Computed values

When rhombohedral SrCa₂Zn₈Ga in R-3m, rhombohedral is calculated with PET-OMat-S (machine-learned potential), the modulus of rigidity (Hill average) is 21.80 GPa, the modulus of elasticity (Hill average) is 56.66 GPa, the C11 is 77.04 GPa, the C12 is 39.68 GPa, the C13 is 31.99 GPa and the C33 is 65.81 GPa.
When CoPdSi4 in R-3m is calculated with MACE-MPA-0 (machine-learned potential), the modulus of rigidity (Hill average) is 48.01 GPa, the modulus of elasticity (Hill average) is 131.7 GPa, the C11 is 223.7 GPa, the C12 is 128.0 GPa, the C13 is 148.9 GPa and the C33 is 244.2 GPa.
We ran EAM (force field) on tetragonal Ni₄Al in I4/m, tetragonal and found that its modulus of rigidity (Hill average) is 65.56 GPa, its modulus of elasticity (Hill average) is 174.5 GPa, its C11 is 240.7 GPa, its C12 is 115.7 GPa, its C13 is 155.9 GPa and its C33 is 209.7 GPa.
When ZrRhAs in F-43m is calculated with PET-MAD-S 1.6 (machine-learned potential), the modulus of rigidity (Hill average) is 52.23 GPa, the modulus of elasticity (Hill average) is 140.1 GPa, the C11 is 194.1 GPa, the C12 is 123.3 GPa, the C44 is 67.79 GPa and the ν_VRH is 0.341.
We ran PET-OMat-S (machine-learned potential) on IrCo2NiGa4 in R-3m and found that its modulus of rigidity (Hill average) is 26.50 GPa, its modulus of elasticity (Hill average) is 75.39 GPa, its C11 is 239.9 GPa, its C12 is 132.2 GPa, its C13 is 113.0 GPa and its C33 is 264.4 GPa.
When tetragonal BaAu₂SnSb in I-4m2, tetragonal is calculated with PET-OMAD-S (machine-learned potential), the modulus of rigidity (Hill average) is 21.00 GPa, the modulus of elasticity (Hill average) is 57.06 GPa, the C11 is 86.13 GPa, the C12 is 53.76 GPa, the C13 is 58.80 GPa and the C33 is 90.29 GPa.
We ran DFT (PBEsol) on monoclinic Al₃BAsP₃ in Cm, monoclinic and found that its modulus of rigidity (Hill average) is 54.18 GPa, its modulus of elasticity (Hill average) is 136.3 GPa, its maximum phonon frequency at Γ (simulation cell) is 675.4 1/cm, its mixing energy relative to Al₃BAs₄ and Al₃BP₄ in the Cm structure is -24.72 meV per atom, its ν_VRH is 0.258 and its theoretical Vickers hardness (Hv, empirical model) is 8.181 GPa.
We ran DFT (PBEsol) on trigonal TiSi₃C₄ in P3m1, trigonal and found that its modulus of rigidity (Hill average) is 97.08 GPa, its modulus of elasticity (Hill average) is 251.8 GPa, its C11 is 416.6 GPa and its C12 is 110.4 GPa.
When CaSnSe2 in P4/mmm is calculated with DFT (r2SCAN), the modulus of rigidity (Hill average) is 30.41 GPa, the modulus of elasticity (Hill average) is 76.55 GPa, the C11 is 95.46 GPa, the C12 is 46.59 GPa, the C13 is 16.83 GPa and the C33 is 124.2 GPa.
When Ru4CoAu4 in I4/mmm is calculated with MACE-MPA-0 (machine-learned potential), the modulus of rigidity (Hill average) is 65.38 GPa, the modulus of elasticity (Hill average) is 174.7 GPa, the C11 is 239.6 GPa, the C12 is 130.6 GPa, the C13 is 153.8 GPa and the C33 is 242.1 GPa.
When tetragonal TaNbPd in P4/nmm, tetragonal is calculated with MACE-MPA-0 (machine-learned potential), the modulus of rigidity (Hill average) is 69.45 GPa, the modulus of elasticity (Hill average) is 186.6 GPa, the C11 is 291.0 GPa, the C12 is 181.1 GPa, the C13 is 141.4 GPa and the C33 is 280.5 GPa.
We ran SevenNet-l3i5+D3(BJ) (machine-learned potential) on orthorhombic Cs₂MgZnTl₂F₈ in Amm2, orthorhombic and found that its modulus of rigidity (Hill average) is 13.18 GPa, its modulus of elasticity (Hill average) is 34.84 GPa, its maximum phonon frequency at Γ (simulation cell) is 447.5 1/cm, its mixing energy relative to CsMgTlF₄ and CsZnTlF₄ in the I4mm structure is -0.025 meV per atom, its ν_VRH is 0.322 and its aggregate compressional wave velocity VP is 2.907 km s⁻¹.
We ran rVV10 on monoclinic ZrS₂I₂ in C2/m, monoclinic and found that its modulus of rigidity (Hill average) is 9.96 GPa, its modulus of elasticity (Hill average) is 25.43 GPa and its ν_VRH is 0.277.
When Pt4Cu3 in I4/mmm is calculated with MEAM (force field), the modulus of rigidity (Hill average) is 57.71 GPa, the modulus of elasticity (Hill average) is 157.6 GPa, the C11 is 298.0 GPa, the C12 is 168.6 GPa, the C13 is 163.9 GPa and the C33 is 207.8 GPa.
When tetragonal NiRh₃Ag₂Cu₆ in I4mm, tetragonal is calculated with SevenNet-0 (machine-learned potential), the modulus of rigidity (Hill average) is 42.49 GPa, the modulus of elasticity (Hill average) is 117.0 GPa, the maximum phonon frequency at Γ (simulation cell) is 250.9 1/cm, the mixing energy relative to Rh₂AgCu₃ and Ni₂AgCu₃ in the P4/mmm structure is -1.892 meV per atom, the ν_VRH is 0.377 and the aggregate compressional wave velocity VP is 4.667 km s⁻¹.
We ran PET-OMAD-S (machine-learned potential) on monoclinic Ba₃ZnHgP₄ in Cm, monoclinic and found that its modulus of rigidity (Hill average) is 27.48 GPa, its modulus of elasticity (Hill average) is 68.66 GPa, its maximum phonon frequency at Γ (simulation cell) is 404.5 1/cm, its mixing energy relative to Ba₃Zn₂P₄ and Ba₃Hg₂P₄ in the C2/m structure is 9.595 meV per atom, its ν_VRH is 0.250 and its aggregate compressional wave velocity VP is 3.794 km s⁻¹.
When hexagonal Hf₄AuZnN₂ in P-6m2, hexagonal is calculated with PET-MAD-S 1.6 (machine-learned potential), the modulus of rigidity (Hill average) is 81.25 GPa, the modulus of elasticity (Hill average) is 206.0 GPa, the C11 is 269.6 GPa, the C12 is 79.70 GPa, the C13 is 100.3 GPa and the C33 is 233.2 GPa.
We ran MACE-MPA-0 (machine-learned potential) on orthorhombic MgNi₆As₂P₂ in Amm2, orthorhombic and found that its modulus of rigidity (Hill average) is 41.44 GPa, its modulus of elasticity (Hill average) is 113.3 GPa, its maximum phonon frequency at Γ (simulation cell) is 338.2 1/cm, its mixing energy relative to MgNi₆As₄ and MgNi₆P₄ in the P-6m2 structure is -15.17 meV per atom, its ν_VRH is 0.367 and its aggregate compressional wave velocity VP is 5.303 km s⁻¹.
When α-Li₂IrO₃ in C2/m, monoclinic is calculated with SevenNet-l3i5 (machine-learned potential), the modulus of rigidity (Hill average) is 45.13 GPa, the modulus of elasticity (Hill average) is 118.2 GPa, the ν_VRH is 0.310, the aggregate compressional wave velocity VP is 4.674 km s⁻¹, the aggregate shear-wave velocity VS is 2.454 km s⁻¹ and the elastic Debye temperature θD is 387.4 K.
We ran SevenNet-0 (machine-learned potential) on CrCo3 in I4/mmm and found that its modulus of rigidity (Hill average) is 53.42 GPa, its modulus of elasticity (Hill average) is 145.5 GPa, its C11 is 198.1 GPa, its C12 is 153.9 GPa, its C13 is 166.6 GPa and its C33 is 224.8 GPa.
We ran DFT (PBEsol) on SrCaS4 in P4/nbm and found that its modulus of rigidity (Hill average) is 34.74 GPa, its modulus of elasticity (Hill average) is 86.86 GPa, its C11 is 96.28 GPa, its C12 is 60.69 GPa, its C13 is 27.13 GPa and its C33 is 102.0 GPa.
We ran SevenNet-0 (machine-learned potential) on rhombohedral Sc₂GaAlO₆ in R-3, rhombohedral and found that its modulus of rigidity (Hill average) is 80.54 GPa, its modulus of elasticity (Hill average) is 207.0 GPa, its C11 is 331.2 GPa, its C12 is 157.1 GPa, its C13 is 76.54 GPa and its C33 is 220.6 GPa.
When trigonal CsRb₃Na₂As₂ in P3m1, trigonal is calculated with DFT (PBEsol), the modulus of rigidity (Hill average) is 8.26 GPa, the modulus of elasticity (Hill average) is 20.63 GPa, the maximum phonon frequency at Γ (simulation cell) is 148.1 1/cm, the mixing energy relative to Rb₂NaAs and Cs₂NaAs in the P63/mmc structure is 3.126 meV per atom, the ν_VRH is 0.248 and the aggregate compressional wave velocity VP is 2.705 km s⁻¹.
When hexagonal ZrNiCuAl in P-6m2, hexagonal is calculated with MACE-MPA-0 (machine-learned potential), the modulus of rigidity (Hill average) is 67.36 GPa, the modulus of elasticity (Hill average) is 173.9 GPa, the C11 is 234.1 GPa, the C12 is 98.23 GPa, the C13 is 85.55 GPa and the C33 is 238.9 GPa.